First-principles data

Compound, Space group, System, observed, Functional, Remark, Result
Li4NbO4, I4/m, -, -, PBE, -, V/N 11.0 Å³/atom
galena (lead monosulfide), -, under biaxial strain of +0.5% in the (001) plane, -, PBE, -, lowest optical-branch frequency at the BZ center (negative for an imaginary mode) 33.34 cm^-1
Au2Sc, "P6/mmm, no. 191", pressure: 3 GPa, -, PBEsol, -, lattice parameter a 4.584 Å; c 2.963 Å; mass per unit volume 13.52 g/cm3; average nearest-neighbor distance 2.752 Å; avg. NN distance at the Sc site (14 neighbors) 3.023 Å
W4S3Se5, "Pm, no. 6", "[010], [001] shear strain component = +3.6%", -, PBE+D3(BJ), -, computed energy gap 0.81 eV
AlB6N7, "Fmm2, no. 42", pressure: 2 GPa, -, GFN1-xTB (tight binding), -, electron effective mass 0.79 m_e
CaH2O2, -, "sheet, in-plane strain: -1.5%, biaxial", -, PBE, -, EA 1.19 eV
WVO5, "Amm2, no. 38", -, -, PET-OMat-S (machine-learned potential), -, lowest optical-branch frequency at the BZ center (negative for an imaginary mode) -438.2 cm^-1
GaInPSb, "Pm, no. 6", under biaxial strain of -0.75% in the (001) plane, -, SevenNet-0 (machine-learned potential), -, V/N 27.9 Å³/atom
La2GeBr2, "R-3m, no. 166", -, -, HSE06, -, computed E_g^dir 0.763 eV
LiLaGeP2, Pmmm, -, -, WC, doubtful: it includes the strain energy of another functional's geometry, formation energy per atom -0.78 eV atom⁻¹
ditantalum pentoxide (Ta2O5), "Pmmn, no. 59", +0.75% [010] uniaxial strain, unstrained Ta2O5 (rhombic): density 8.2 g/cm³, PBE, -, lattice parameter a 3.855 Å; cell parameter along the b axis 13.22 Å; c 3.900 Å; mass per unit volume 7.380 g/cm3; average nearest-neighbor distance 1.929 Å; distance from tantalum to the closest atom in its first coordination shell 1.894 Å
Mo4N3, "I4/mmm, no. 139", -, -, SevenNet-0 (machine-learned potential), without LO-TO splitting, highest Γ-point phonon frequency 547 cm^-1